Relaxed structures from a DFT study of the reaction N-H* + SiH(NMe2)3 → N-SiH(NMe2)2* + HNMe2 (first ligand exchange) on α-cristobalite SiO2(101) with 4.9 NH2 per nm²

They can include metastable forms, forms that only their symmetry keeps from distorting, and reference structures, such as a clean host or a free molecule. Many lattices were held, and may come from another functional. Learned potentials proposed many of the starting structures, and made any amorphous part.

A slab (6 C, 43 H, 11 N, 56 O and 33 Si atoms), relaxed in r2SCAN+rVV10 with the first 40 atoms held:
149
Lattice="12.8567 0 0 -2.0524 12.6918 0 0 0 27.5" pbc="T T F"
H 7.08 2.814 6
H 3.353 5.987 6
H -0.375 9.16 6
H 8.755 12.333 6
H 1.73 0.184 6.474
H 10.859 3.357 6.474
H 7.132 6.53 6.474
H 3.405 9.703 6.474
O 5.86 1.102 7.332
O 2.133 4.275 7.332
O 11.262 7.448 7.332
O 7.535 10.621 7.332
Si 6.589 2.542 7.355
Si 2.862 5.715 7.355
Si -0.866 8.888 7.355
Si 8.264 12.061 7.355
Si 2.254 0.295 7.843
O 9.267 0.518 7.773
Si 11.383 3.467 7.843
O 5.539 3.691 7.773
Si 7.656 6.64 7.843
O 1.812 6.864 7.773
Si 3.929 9.813 7.843
O 10.941 10.037 7.773
O 0 2.816 7.898
O 9.129 5.989 7.898
O 5.402 9.162 7.898
O 1.675 12.335 7.898
Si 5.232 0.017 8.345
O 2.383 1.84 8.29
Si 1.505 3.19 8.345
O 11.512 5.013 8.29
Si 10.634 6.363 8.345
O 7.785 8.186 8.29
Si 6.907 9.536 8.345
O 4.058 11.358 8.29
O 7.806 2.577 8.414
O 4.078 5.75 8.414
O 0.351 8.923 8.414
O 9.481 12.096 8.414
Si 1.652 8.069 8.844
Si 10.779 11.24 8.846
Si 9.101 1.718 8.85
O 10.411 2.668 8.867
Si 5.377 4.892 8.853
O 6.681 5.847 8.867
O 2.955 9.022 8.867
O -0.773 12.194 8.868
O 5.271 0.652 9.825
O 1.538 3.807 9.838
O 10.662 6.99 9.839
O 6.939 10.171 9.824
O 8.878 1.139 10.342
O 1.455 7.49 10.335
O 10.576 10.664 10.341
O 5.17 4.323 10.353
Si 4.687 0.394 11.301
O 0.201 2.096 11.323
Si 0.959 3.525 11.312
O 9.326 5.252 11.259
Si 10.063 6.692 11.311
O 5.58 8.484 11.314
Si 6.353 9.907 11.299
O 1.869 11.662 11.323
O 3.651 1.578 11.662
O -0.083 4.69 11.711
O 9.016 7.854 11.724
O 5.318 11.091 11.668
Si 9.48 1.281 11.837
Si 2.027 7.655 11.836
Si -1.695 10.792 11.84
O 10.951 0.617 11.899
Si 5.752 4.474 11.857
O -0.214 10.164 11.936
O 7.227 3.838 11.957
O 3.496 7 11.969
O 9.623 2.83 12.283
O 5.857 6.021 12.32
O 2.148 9.199 12.302
O -1.593 12.334 12.335
O 5.893 0.427 12.375
Si 12.454 1.012 12.364
O 2.15 3.565 12.405
Si 8.753 4.199 12.367
O 11.26 6.712 12.408
Si 5.016 7.406 12.383
O 7.564 9.925 12.365
Si 1.296 10.577 12.382
Si 3.467 2.709 12.812
Si -0.274 5.871 12.803
O 1.011 6.865 12.813
Si 8.853 9.048 12.818
O 10.181 9.979 12.833
Si 5.135 12.239 12.804
O 8.507 0.488 12.864
O 4.767 3.673 12.867
N 12.578 1.67 13.944
N 5.228 8.074 13.938
N 1.472 11.226 13.948
N 8.871 4.788 13.959
H 12.101 2.557 14.08
H 8.483 5.71 14.133
H 5.043 9.066 14.072
H 1.281 12.217 14.078
N 3.218 1.988 14.337
H 9.812 4.759 14.341
N -0.484 5.149 14.344
N 4.871 11.517 14.33
N 8.627 8.447 14.394
H 2.252 1.904 14.632
H 0.288 4.535 14.591
H -0.934 8.415 14.579
H 3.888 11.421 14.572
H 12.316 1.046 14.698
H 4.906 7.546 14.737
H 7.659 8.322 14.673
H 1.111 10.681 14.728
H -1.454 11.062 14.872
H 1.615 7.773 14.961
H 3.828 2.222 15.105
H -0.613 5.803 15.116
H 9.183 8.861 15.134
H 5.403 11.863 15.115
H 2.722 9.08 15.404
H 9.849 11.424 15.634
H 9.977 6.786 15.781
C 1.942 8.408 15.789
C 10.888 11.118 15.834
Si -0.793 8.636 16.036
N 0.821 9.169 16.317
H -1.489 11.911 16.433
N 10.925 9.835 16.512
H 2.4 7.764 16.558
H 10.581 5.399 16.708
C 10.458 6.491 16.717
N -1.111 7.152 16.856
H 1.933 10.785 17.079
C 1.185 10.049 17.409
H 9.771 6.737 17.544
H 9.22 10.119 17.716
C 10.284 9.857 17.811
H 0.307 10.594 17.765
H -0.182 5.655 18.007
C -0.382 6.736 18.036
H 0.576 7.256 18.095
H 10.352 8.876 18.285
H 1.619 9.503 18.262
H 10.741 10.597 18.489
H -0.939 6.938 18.966

A slab (6 C, 43 H, 11 N, 56 O and 33 Si atoms), relaxed in r2SCAN+rVV10 with the first 40 atoms held:
149
Lattice="12.8567 0 0 -2.0524 12.6918 0 0 0 27.5" pbc="T T F"
H 7.08 2.814 6
H 3.353 5.987 6
H -0.375 9.16 6
H 8.755 12.333 6
H 1.73 0.184 6.474
H 10.859 3.357 6.474
H 7.132 6.53 6.474
H 3.405 9.703 6.474
O 5.86 1.102 7.332
O 2.133 4.275 7.332
O 11.262 7.448 7.332
O 7.535 10.621 7.332
Si 6.589 2.542 7.355
Si 2.862 5.715 7.355
Si -0.866 8.888 7.355
Si 8.264 12.061 7.355
Si 2.254 0.294 7.843
O 9.266 0.518 7.774
Si 11.383 3.467 7.843
O 5.539 3.691 7.774
Si 7.656 6.64 7.843
O 1.812 6.864 7.774
Si 3.929 9.813 7.843
O 10.942 10.037 7.774
O 0 2.816 7.898
O 9.129 5.989 7.898
O 5.402 9.162 7.898
O 1.675 12.335 7.898
Si 5.232 0.017 8.345
O 2.383 1.84 8.29
Si 1.505 3.19 8.345
O 11.512 5.013 8.29
Si 10.634 6.363 8.345
O 7.785 8.186 8.29
Si 6.907 9.536 8.345
O 4.058 11.358 8.29
O 7.806 2.577 8.414
O 4.078 5.75 8.414
O 0.351 8.923 8.414
O 9.48 12.096 8.414
Si 1.65 8.066 8.85
Si 9.104 1.719 8.854
O 10.409 2.673 8.869
Si 5.376 4.892 8.852
O 6.682 5.845 8.868
O 2.956 9.019 8.869
Si 10.779 11.239 8.851
O -0.773 12.193 8.869
O 5.267 0.653 9.826
O 1.533 3.83 9.825
O 10.667 7.002 9.825
O 6.945 10.167 9.827
O 1.439 7.495 10.346
O 10.576 10.667 10.349
O 8.903 1.149 10.354
O 5.165 4.324 10.351
Si 4.671 0.399 11.299
O 0.186 2.141 11.317
Si 0.942 3.571 11.299
O 9.304 5.329 11.319
Si 10.074 6.755 11.3
O 5.569 8.502 11.325
Si 6.343 9.924 11.3
O 1.862 11.661 11.319
O 5.315 11.121 11.645
O 3.635 1.585 11.658
O -0.108 4.742 11.67
O 9.043 7.942 11.664
Si 2.013 7.654 11.85
Si 9.469 1.31 11.863
Si 5.738 4.484 11.856
Si -1.709 10.827 11.853
O 10.946 0.671 11.987
O 7.214 3.842 11.961
O 3.487 7.009 11.961
O -0.235 10.185 11.973
O 9.575 2.862 12.312
O 5.847 6.033 12.313
O 2.119 9.199 12.316
O -1.603 12.375 12.312
O 5.87 0.431 12.383
Si 12.47 1.069 12.387
O 2.147 3.603 12.375
Si 8.733 4.246 12.377
O 11.279 6.775 12.376
Si 5.003 7.416 12.385
O 7.538 9.946 12.388
Si 1.285 10.591 12.392
Si 3.446 2.728 12.799
Si -0.28 5.896 12.801
Si 8.844 9.08 12.811
Si 5.119 12.248 12.8
O 8.481 0.513 12.873
O 4.756 3.683 12.868
O 1.028 6.85 12.854
O 10.153 10.038 12.861
N -0.168 1.737 13.945
N 8.934 4.912 13.939
N 5.195 8.08 13.946
N 1.485 11.257 13.949
H 1.364 12.265 14.035
H -0.289 2.741 14.065
H 8.728 5.903 14.053
H 5.004 9.073 14.07
N 3.193 2.003 14.324
N -0.49 5.171 14.335
N 8.596 8.379 14.338
N 4.86 11.507 14.313
H 11.397 4.925 14.52
H 2.214 1.896 14.574
H 7.629 8.299 14.631
H -0.949 8.464 14.638
H 3.884 11.405 14.578
H 12.283 1.249 14.732
H 8.554 4.395 14.721
H 4.836 7.558 14.733
H 0.997 10.795 14.715
H 1.751 8.31 14.896
H 10.903 10.91 15.034
H 3.733 2.339 15.108
H -0.118 5.695 15.121
H 9.222 8.584 15.107
H 5.433 11.781 15.097
H -0.818 12.202 15.447
H 2.346 6.85 15.69
H 10.428 6.448 15.778
C -1.352 11.329 15.847
C 1.892 7.836 15.87
Si -0.725 8.66 16.088
N -0.417 10.335 16.347
H 2.612 8.443 16.443
N 0.623 7.705 16.565
H 10.82 11.684 16.637
H 9.081 6.841 16.849
C 10.177 6.834 16.768
N 10.707 8.176 16.932
H 1.054 11.675 17.031
C 0.447 10.834 17.397
H 10.562 6.132 17.527
H 1.126 10.047 17.734
H 1.148 6.081 17.8
C 0.745 7.101 17.875
C 10.277 8.815 18.159
H 9.182 8.916 18.181
H 10.711 9.814 18.236
H -0.119 11.196 18.271
H -0.233 7.044 18.359
H 1.419 7.67 18.537
H 10.571 8.244 19.056

A slab (4 C, 36 H, 10 N, 56 O and 33 Si atoms), relaxed in r2SCAN+rVV10 with the first 40 atoms held:
139
Lattice="12.8567 0 0 -2.0524 12.6918 0 0 0 27.5" pbc="T T F"
H 7.08 2.814 6
H 3.353 5.987 6
H -0.375 9.16 6
H 8.755 12.333 6
H 1.73 0.184 6.474
H 10.859 3.357 6.474
H 7.132 6.53 6.474
H 3.405 9.703 6.474
O 5.86 1.102 7.332
O 2.133 4.275 7.332
O 11.262 7.448 7.332
O 7.535 10.621 7.332
Si 6.589 2.542 7.355
Si 2.862 5.715 7.355
Si -0.866 8.888 7.355
Si 8.264 12.061 7.355
Si 2.254 0.295 7.843
O 9.267 0.518 7.773
Si 11.383 3.467 7.843
O 5.539 3.691 7.773
Si 7.656 6.64 7.843
O 1.812 6.864 7.773
Si 3.929 9.813 7.843
O 10.941 10.037 7.773
O 0 2.816 7.898
O 9.129 5.989 7.898
O 5.402 9.162 7.898
O 1.675 12.335 7.898
Si 5.232 0.017 8.345
O 2.383 1.84 8.29
Si 1.505 3.19 8.345
O 11.512 5.013 8.29
Si 10.634 6.363 8.345
O 7.785 8.186 8.29
Si 6.907 9.536 8.345
O 4.058 11.358 8.29
O 7.806 2.577 8.414
O 4.078 5.75 8.414
O 0.351 8.923 8.414
O 9.481 12.096 8.414
Si 1.65 8.067 8.848
Si 9.103 1.719 8.852
O 10.409 2.673 8.867
Si 5.377 4.893 8.853
O 6.682 5.846 8.867
O 2.955 9.02 8.868
Si 10.778 11.238 8.853
O -0.773 12.192 8.868
O 5.275 0.649 9.825
O 1.53 3.824 9.83
O 10.664 7.004 9.822
O 6.941 10.179 9.821
O 1.443 7.493 10.343
O 8.898 1.149 10.351
O 5.177 4.329 10.356
O 10.572 10.666 10.351
Si 4.665 0.419 11.295
O 0.158 2.166 11.332
Si 0.934 3.586 11.307
O 9.299 5.344 11.331
Si 10.067 6.77 11.297
O 5.574 8.516 11.321
Si 6.34 9.942 11.294
O 1.828 11.696 11.327
O 3.645 1.628 11.618
O 9.031 7.959 11.643
O 5.308 11.135 11.638
O -0.091 4.778 11.675
Si 2.014 7.67 11.845
Si 9.465 1.315 11.859
Si 5.739 4.497 11.866
Si -1.716 10.83 11.858
O 10.938 0.669 11.98
O 7.216 3.86 11.995
O 3.489 7.027 11.966
O -0.241 10.187 11.975
O 9.578 2.868 12.3
O 5.843 6.048 12.315
O 2.128 9.222 12.286
O -1.605 12.383 12.301
O 5.859 0.443 12.384
Si 12.459 1.071 12.387
O 2.133 3.606 12.394
Si 8.742 4.253 12.39
O 11.274 6.809 12.368
Si 5.007 7.436 12.386
O 7.543 9.976 12.372
Si 1.277 10.599 12.383
Si 3.444 2.735 12.791
Si -0.288 5.933 12.806
Si 8.837 9.092 12.793
Si 5.111 12.261 12.795
O 8.471 0.528 12.87
O 4.747 3.699 12.872
O 1.023 6.883 12.855
O 10.151 10.041 12.873
N 5.212 8.109 13.941
N 1.492 11.246 13.948
N -0.177 1.72 13.951
N 8.986 4.905 13.951
H -0.382 2.705 14.092
H 8.783 5.894 14.089
H 5.042 9.107 14.054
H 1.294 12.237 14.08
N 3.195 1.965 14.291
N -0.596 5.271 14.341
H 3.146 5.827 14.329
N 8.57 8.35 14.307
N 4.857 11.513 14.306
H 11.279 4.979 14.395
H 7.585 8.23 14.535
H 2.225 1.885 14.582
H 3.88 11.404 14.562
H 12.355 1.186 14.746
H 8.654 4.375 14.746
H 4.828 7.605 14.729
H 1.141 10.714 14.734
H 2.012 8.081 14.925
H 3.802 2.18 15.068
H 9.081 8.699 15.104
H 5.413 11.808 15.095
H 2.804 4.468 15.404
C 2.911 5.556 15.369
H 10.701 6.937 15.532
N 1.701 6.191 15.845
Si 0.206 5.359 15.863
C 1.787 7.634 15.905
H 3.769 5.829 16.004
H 0.552 3.99 16.338
H 0.841 8.052 16.262
C 10.882 6.964 16.608
H 2.579 7.944 16.605
H 11.102 8.009 16.891
N -0.895 6.073 16.965
H 9.949 6.681 17.119
C -0.58 6.084 18.377
H 0.222 5.373 18.594
H -0.248 7.077 18.721
H 11.401 5.802 18.979

A slab (4 C, 36 H, 10 N, 56 O and 33 Si atoms), relaxed in r2SCAN+rVV10 with the first 40 atoms held:
139
Lattice="12.8567 0 0 -2.0524 12.6918 0 0 0 27.5" pbc="T T F"
H 7.08 2.814 6
H 3.353 5.987 6
H -0.375 9.16 6
H 8.755 12.333 6
H 1.73 0.184 6.474
H 10.859 3.357 6.474
H 7.132 6.53 6.474
H 3.405 9.703 6.474
O 5.86 1.102 7.332
O 2.133 4.275 7.332
O 11.262 7.448 7.332
O 7.535 10.621 7.332
Si 6.589 2.542 7.355
Si 2.862 5.715 7.355
Si -0.866 8.888 7.355
Si 8.264 12.061 7.355
Si 2.254 0.295 7.843
O 9.267 0.518 7.773
Si 11.383 3.467 7.843
O 5.539 3.691 7.773
Si 7.656 6.64 7.843
O 1.812 6.864 7.773
Si 3.929 9.813 7.843
O 10.941 10.037 7.773
O 0 2.816 7.898
O 9.129 5.989 7.898
O 5.402 9.162 7.898
O 1.675 12.335 7.898
Si 5.232 0.017 8.345
O 2.383 1.84 8.29
Si 1.505 3.19 8.345
O 11.512 5.013 8.29
Si 10.634 6.363 8.345
O 7.785 8.186 8.29
Si 6.907 9.536 8.345
O 4.058 11.358 8.29
O 7.806 2.577 8.414
O 4.078 5.75 8.414
O 0.351 8.923 8.414
O 9.481 12.096 8.414
Si 10.78 11.239 8.849
Si 9.103 1.718 8.851
O 10.408 2.674 8.868
Si 5.376 4.893 8.851
O 6.682 5.845 8.869
Si 1.65 8.066 8.851
O 2.955 9.019 8.868
O -0.773 12.195 8.867
O 5.28 0.653 9.823
O 1.514 3.835 9.828
O 10.657 7.011 9.817
O 6.951 10.152 9.836
O 8.901 1.139 10.347
O 1.451 7.494 10.35
O 10.584 10.662 10.344
O 5.161 4.325 10.35
Si 4.678 0.4 11.293
O 0.169 2.154 11.323
Si 0.939 3.576 11.31
O 9.312 5.343 11.332
Si 10.068 6.776 11.293
O 5.573 8.499 11.344
Si 6.35 9.919 11.312
O 1.855 11.67 11.308
O 3.644 1.592 11.633
O 5.326 11.124 11.64
O -0.098 4.745 11.727
O 9.037 7.957 11.662
Si -1.699 10.824 11.847
Si 9.475 1.299 11.851
O 7.222 3.84 11.94
Si 5.742 4.479 11.852
Si 2.023 7.659 11.854
O 10.95 0.656 11.969
O 3.492 7.004 11.978
O -0.224 10.181 11.972
O 9.591 2.856 12.284
O 5.852 6.025 12.318
O 11.291 6.828 12.344
O 2.137 9.208 12.306
O -1.585 12.378 12.29
O 5.873 0.428 12.381
Si 12.47 1.058 12.377
O 2.156 3.594 12.374
Si 8.74 4.231 12.36
Si 5.01 7.41 12.402
O 7.532 9.946 12.416
Si 1.295 10.592 12.381
Si 3.457 2.717 12.79
Si -0.294 5.936 12.816
Si 8.848 9.091 12.822
Si 5.125 12.248 12.798
O 8.484 0.518 12.868
O 4.766 3.673 12.866
O 1.024 6.875 12.862
O 10.162 10.043 12.85
N -0.169 1.703 13.945
N 8.944 4.859 13.94
N 1.511 11.263 13.933
N 5.209 8.061 13.966
H -0.403 2.679 14.097
H 8.642 5.818 14.084
H 5.043 9.057 14.095
H 1.334 12.259 14.057
N 3.207 1.968 14.301
N 4.868 11.508 14.309
H 11.254 4.969 14.363
N -0.638 5.323 14.372
N 8.614 8.46 14.373
H -0.082 8.485 14.528
H 2.231 1.856 14.559
H 2.949 5.899 14.621
H 7.68 8.183 14.649
H 3.894 11.415 14.58
H 12.368 1.151 14.73
H 8.633 4.287 14.715
H 1.163 10.747 14.73
H 1.829 4.558 14.835
H 4.84 7.543 14.752
H 9.354 8.016 14.897
H 3.759 2.273 15.089
H -1.506 9.373 15.088
H 5.453 11.758 15.092
C 2.337 5.364 15.364
C -0.648 8.773 15.418
Si -0.316 6.072 15.894
N 1.382 6.247 15.998
H -0.007 9.426 16.038
H 3.018 4.917 16.106
H 2.571 7.99 16.103
N -1.071 7.599 16.158
C 2.012 7.301 16.759
H 11.903 5.205 16.924
H 10.148 8.515 17.118
H 1.268 7.886 17.303
C 11.045 7.929 17.359
H 2.723 6.894 17.494
H 10.732 7.019 17.875
H -1.213 8.531 18.063

A slab (4 C, 36 H, 10 N, 56 O and 33 Si atoms), relaxed in r2SCAN+rVV10 with the first 40 atoms held:
139
Lattice="12.8567 0 0 -2.0524 12.6918 0 0 0 27.5" pbc="T T F"
H 7.08 2.814 6
H 3.353 5.987 6
H -0.375 9.16 6
H 8.755 12.333 6
H 1.73 0.184 6.474
H 10.859 3.357 6.474
H 7.132 6.53 6.474
H 3.405 9.703 6.474
O 5.86 1.102 7.332
O 2.133 4.275 7.332
O 11.262 7.448 7.332
O 7.535 10.621 7.332
Si 6.589 2.542 7.355
Si 2.862 5.715 7.355
Si -0.866 8.888 7.355
Si 8.264 12.061 7.355
Si 2.254 0.295 7.843
O 9.267 0.518 7.773
Si 11.383 3.467 7.843
O 5.539 3.691 7.773
Si 7.656 6.64 7.843
O 1.812 6.864 7.773
Si 3.929 9.813 7.843
O 10.941 10.037 7.773
O 0 2.816 7.898
O 9.129 5.989 7.898
O 5.402 9.162 7.898
O 1.675 12.335 7.898
Si 5.232 0.017 8.345
O 2.383 1.84 8.29
Si 1.505 3.19 8.345
O 11.512 5.013 8.29
Si 10.634 6.363 8.345
O 7.785 8.186 8.29
Si 6.907 9.536 8.345
O 4.058 11.358 8.29
O 7.806 2.577 8.414
O 4.078 5.75 8.414
O 0.351 8.923 8.414
O 9.481 12.096 8.414
Si 1.65 8.067 8.849
Si 9.103 1.718 8.852
O 10.408 2.674 8.867
Si 5.376 4.892 8.851
O 6.682 5.845 8.868
O 2.956 9.02 8.868
Si 10.78 11.239 8.851
O -0.773 12.194 8.866
O 5.28 0.651 9.824
O 1.511 3.833 9.829
O 10.658 7.012 9.817
O 6.95 10.157 9.832
O 8.902 1.141 10.348
O 5.161 4.323 10.349
O 1.45 7.492 10.346
O 10.587 10.664 10.348
Si 4.677 0.402 11.294
O 0.174 2.151 11.332
Si 0.942 3.576 11.314
O 9.314 5.34 11.329
Si 10.069 6.773 11.293
O 5.574 8.502 11.338
Si 6.348 9.924 11.307
O 1.846 11.675 11.311
O 3.646 1.597 11.629
O 5.322 11.126 11.636
O -0.095 4.744 11.732
O 9.036 7.953 11.664
Si 2.025 7.663 11.849
Si 9.474 1.301 11.853
O 7.224 3.841 11.938
Si 5.744 4.48 11.85
Si -1.702 10.822 11.855
O 10.949 0.658 11.973
O 3.494 7.006 11.971
O -0.227 10.18 11.982
O 9.591 2.857 12.29
O 5.854 6.027 12.312
O 11.291 6.823 12.345
O 2.143 9.213 12.295
O -1.591 12.374 12.302
O 5.869 0.425 12.384
Si 12.469 1.058 12.386
O 2.16 3.598 12.375
Si 8.741 4.233 12.362
Si 5.012 7.412 12.396
O 7.533 9.952 12.407
Si 1.295 10.592 12.383
Si 3.46 2.719 12.789
Si -0.288 5.939 12.818
Si 8.841 9.088 12.821
Si 5.123 12.247 12.798
O 8.481 0.518 12.867
O 4.769 3.676 12.867
O 1.026 6.884 12.856
O 10.159 10.033 12.855
N 8.94 4.869 13.939
N 1.521 11.254 13.939
N -0.175 1.713 13.952
N 5.211 8.061 13.961
H -0.395 2.694 14.09
H 8.642 5.831 14.075
H 5.04 9.057 14.088
H 1.341 12.248 14.071
N 3.214 1.964 14.298
N 4.869 11.503 14.308
H 11.279 4.994 14.404
N -0.614 5.345 14.384
H 2.906 5.766 14.434
H -0.384 8.467 14.432
N 8.57 8.458 14.367
H 2.238 1.841 14.555
H 7.625 8.196 14.618
H 3.896 11.415 14.585
H 12.345 1.176 14.74
H 8.621 4.305 14.715
H 4.829 7.544 14.742
H 1.181 10.728 14.733
H 9.287 8.021 14.926
H 1.902 4.447 15.026
H 3.761 2.272 15.088
H 5.464 11.738 15.087
H 11.114 9.274 15.224
C 2.419 5.358 15.332
C -0.805 8.734 15.406
H 2.508 8.115 15.506
Si -0.206 6.072 15.897
N 1.489 6.302 15.918
H -0.116 9.447 15.894
H 3.205 5.081 16.053
N -1.016 7.556 16.227
C 2.126 7.522 16.357
H -0.723 5.145 16.942
H 1.427 8.147 16.916
H 2.979 7.304 17.018
H 10.321 8.388 17.428
C 11.287 7.873 17.528
H 11.129 6.96 18.107
H -0.908 8.536 18.112

A slab (4 C, 36 H, 10 N, 56 O and 33 Si atoms), relaxed in r2SCAN+rVV10 with the first 40 atoms held:
139
Lattice="12.8567 0 0 -2.0524 12.6918 0 0 0 27.5" pbc="T T F"
H 7.08 2.814 6
H 3.353 5.987 6
H -0.375 9.16 6
H 8.755 12.333 6
H 1.73 0.184 6.474
H 10.859 3.357 6.474
H 7.132 6.53 6.474
H 3.405 9.703 6.474
O 5.86 1.102 7.332
O 2.133 4.275 7.332
O 11.262 7.448 7.332
O 7.535 10.621 7.332
Si 6.589 2.542 7.355
Si 2.862 5.715 7.355
Si -0.866 8.888 7.355
Si 8.264 12.061 7.355
Si 2.254 0.294 7.843
O 9.266 0.518 7.774
Si 11.383 3.467 7.843
O 5.539 3.691 7.774
Si 7.656 6.64 7.843
O 1.812 6.864 7.774
Si 3.929 9.813 7.843
O 10.942 10.037 7.774
O 0 2.816 7.898
O 9.129 5.989 7.898
O 5.402 9.162 7.898
O 1.675 12.335 7.898
Si 5.232 0.017 8.345
O 2.383 1.84 8.29
Si 1.505 3.19 8.345
O 11.512 5.013 8.29
Si 10.634 6.363 8.345
O 7.785 8.186 8.29
Si 6.907 9.536 8.345
O 4.058 11.358 8.29
O 7.806 2.577 8.414
O 4.078 5.75 8.414
O 0.351 8.923 8.414
O 9.48 12.096 8.414
Si 1.65 8.067 8.848
Si 9.104 1.719 8.853
O 10.409 2.673 8.868
Si 5.377 4.893 8.854
O 6.682 5.847 8.868
O 2.955 9.02 8.869
Si 10.778 11.238 8.853
O -0.773 12.192 8.868
O 5.276 0.649 9.825
O 1.532 3.825 9.829
O 10.665 7.004 9.823
O 6.94 10.18 9.82
O 1.443 7.494 10.345
O 8.899 1.149 10.352
O 5.177 4.329 10.357
O 10.571 10.667 10.352
Si 4.665 0.42 11.296
O 0.159 2.167 11.331
Si 0.935 3.587 11.306
O 9.299 5.346 11.331
Si 10.068 6.771 11.298
O 5.574 8.518 11.322
Si 6.339 9.945 11.293
O 1.827 11.697 11.329
O 3.646 1.629 11.619
O 9.034 7.961 11.647
O 5.307 11.138 11.637
O -0.09 4.78 11.674
Si 2.014 7.672 11.846
Si 9.465 1.316 11.859
Si 5.74 4.498 11.866
Si -1.716 10.832 11.859
O 10.939 0.67 11.983
O 7.217 3.861 11.996
O 3.489 7.028 11.968
O -0.242 10.187 11.975
O 9.579 2.869 12.3
O 5.844 6.05 12.314
O 2.128 9.224 12.287
O -1.603 12.385 12.299
O 5.858 0.443 12.386
Si 12.461 1.072 12.387
O 2.134 3.608 12.392
Si 8.743 4.254 12.391
O 11.275 6.808 12.372
Si 5.007 7.437 12.386
O 7.543 9.981 12.369
Si 1.276 10.6 12.385
Si 3.445 2.737 12.791
Si -0.285 5.932 12.807
Si 8.836 9.097 12.794
Si 5.111 12.262 12.796
O 8.471 0.529 12.87
O 4.747 3.702 12.873
O 1.024 6.885 12.857
O 10.15 10.045 12.875
N 5.213 8.106 13.943
N 1.488 11.247 13.95
N -0.173 1.723 13.951
N 8.989 4.905 13.952
H -0.37 2.71 14.089
H 8.789 5.894 14.093
H 5.037 9.104 14.058
H 1.293 12.238 14.081
N 3.195 1.969 14.292
N -0.587 5.264 14.341
H 3.139 5.808 14.343
N 8.561 8.359 14.307
N 4.86 11.515 14.308
H 11.29 4.964 14.393
H 7.575 8.232 14.526
H 2.224 1.888 14.58
H 3.884 11.41 14.572
H 12.353 1.194 14.746
H 8.66 4.374 14.747
H 4.83 7.599 14.73
H 1.132 10.717 14.734
H 2.059 8.088 14.928
H 3.799 2.188 15.069
H 9.062 8.713 15.109
H 5.428 11.794 15.093
H 2.753 4.457 15.412
C 2.89 5.542 15.381
H 10.765 7.051 15.42
N 1.694 6.209 15.849
Si 0.184 5.406 15.876
C 1.817 7.649 15.908
H 3.751 5.789 16.022
H 0.88 8.091 16.259
H 0.483 4.051 16.417
C 10.907 7.11 16.5
H 2.613 7.94 16.612
H 11.156 8.155 16.756
N -0.919 6.192 16.927
H 9.945 6.878 16.982
C -0.65 6.24 18.348
H 0.109 5.5 18.617
H -0.283 7.229 18.667
H 11.299 6.021 18.928

A slab (4 C, 36 H, 10 N, 56 O and 33 Si atoms), relaxed in r2SCAN+rVV10 with the first 40 atoms held:
139
Lattice="12.8567 0 0 -2.0524 12.6918 0 0 0 27.5" pbc="T T F"
H 7.08 2.814 6
H 3.353 5.987 6
H -0.375 9.16 6
H 8.755 12.333 6
H 1.73 0.184 6.474
H 10.859 3.357 6.474
H 7.132 6.53 6.474
H 3.405 9.703 6.474
O 5.86 1.102 7.332
O 2.133 4.275 7.332
O 11.262 7.448 7.332
O 7.535 10.621 7.332
Si 6.589 2.542 7.355
Si 2.862 5.715 7.355
Si -0.866 8.888 7.355
Si 8.264 12.061 7.355
Si 2.254 0.295 7.843
O 9.267 0.518 7.773
Si 11.383 3.467 7.843
O 5.539 3.691 7.773
Si 7.656 6.64 7.843
O 1.812 6.864 7.773
Si 3.929 9.813 7.843
O 10.941 10.037 7.773
O 0 2.816 7.898
O 9.129 5.989 7.898
O 5.402 9.162 7.898
O 1.675 12.335 7.898
Si 5.232 0.017 8.345
O 2.383 1.84 8.29
Si 1.505 3.19 8.345
O 11.512 5.013 8.29
Si 10.634 6.363 8.345
O 7.785 8.186 8.29
Si 6.907 9.536 8.345
O 4.058 11.358 8.29
O 7.806 2.577 8.414
O 4.078 5.75 8.414
O 0.351 8.923 8.414
O 9.481 12.096 8.414
Si 5.374 4.894 8.847
Si 1.651 8.067 8.847
Si 9.103 1.718 8.851
O 10.408 2.674 8.868
O 6.683 5.843 8.869
O 2.955 9.021 8.868
Si 10.779 11.239 8.85
O -0.773 12.193 8.867
O 5.275 0.656 9.824
O 1.547 3.821 9.827
O 10.663 6.966 9.847
O 6.945 10.167 9.827
O 8.9 1.134 10.344
O 5.137 4.331 10.342
O 1.452 7.493 10.342
O 10.576 10.665 10.345
Si 4.672 0.414 11.296
O 0.149 2.175 11.32
Si 0.937 3.588 11.296
Si 10.06 6.747 11.328
O 5.591 8.506 11.342
Si 6.351 9.936 11.304
O 1.847 11.686 11.315
O 9.251 5.344 11.361
O 3.642 1.61 11.638
O -0.07 4.799 11.639
O 5.319 11.133 11.639
O 9.067 7.967 11.684
Si 9.475 1.3 11.847
Si 5.722 4.482 11.839
Si 2.027 7.666 11.844
Si -1.7 10.837 11.846
O 7.19 3.815 11.912
O 10.948 0.655 11.969
O 3.499 7.013 11.967
O -0.227 10.184 11.954
O 9.592 2.862 12.263
O 5.861 6.027 12.309
O 2.146 9.219 12.283
O -1.578 12.394 12.275
O 5.865 0.438 12.387
Si 12.467 1.069 12.374
O 2.127 3.598 12.393
Si 8.699 4.205 12.37
O 11.243 6.738 12.438
Si 5.017 7.414 12.39
O 7.547 9.98 12.388
Si 1.29 10.592 12.371
Si 3.436 2.731 12.796
Si -0.269 5.912 12.809
O 1.026 6.89 12.849
Si 8.851 9.119 12.82
Si 5.119 12.258 12.797
O 8.478 0.529 12.866
O 4.738 3.697 12.86
O 10.17 10.062 12.864
N -0.184 1.72 13.942
N 1.492 11.249 13.935
N 8.748 4.748 13.989
N 5.213 8.063 13.958
H 12.416 2.698 14.065
H 8.244 5.623 14.12
H 5.043 9.06 14.076
H 1.283 12.238 14.06
N 3.187 1.993 14.31
N -0.443 5.183 14.333
N 4.865 11.518 14.309
N 8.544 8.531 14.378
H 6.598 3.148 14.505
H 2.216 1.895 14.591
H 7.594 8.232 14.573
H 3.895 11.434 14.596
H 12.302 1.177 14.712
H 4.814 7.554 14.735
H 1.128 10.721 14.717
H 0.357 5.165 14.948
H 11.544 5.248 14.854
H 9.24 8.003 14.882
H 3.79 2.214 15.087
H 9.951 2.727 15.077
H 5.477 11.729 15.082
Si 9.129 3.908 15.44
C 6.52 2.995 15.581
H 6.424 1.912 15.759
H 5.591 3.479 15.918
N 7.665 3.56 16.271
N 10.135 4.835 16.492
H 8.79 6.448 16.489
H 11.566 3.332 16.777
C 9.675 6.099 17.029
H 10.453 6.872 16.95
C 11.232 4.263 17.242
H -0.77 4.953 17.268
C 7.646 3.285 17.692
H 7.671 2.205 17.912
H 9.395 6.02 18.092
H 6.733 3.689 18.151
H 8.503 3.75 18.185
H 10.957 4.047 18.288
